Calculated properties

Formula, Method, Remark, Result
"largely disordered Ba on top of amorphous ZrO2, interfacial oxygen 7 nm⁻²", r2SCAN with HSE06 band edges, a learned potential made the glass; doubtful, E_F − E_v at the interface 4.425 eV
Al0.5625Ga0.4375N/In0.3125Al0.625Ga0.0625N on GaN(0001), HSE06 + spin-orbit coupling, -, E_c(In0.3125Al0.625Ga0.0625N) - E_c(Al0.5625Ga0.4375N) -0.970 eV; computed bandgap of Al0.5625Ga0.4375N 4.217 eV; computed bandgap of In0.3125Al0.625Ga0.0625N 2.923 eV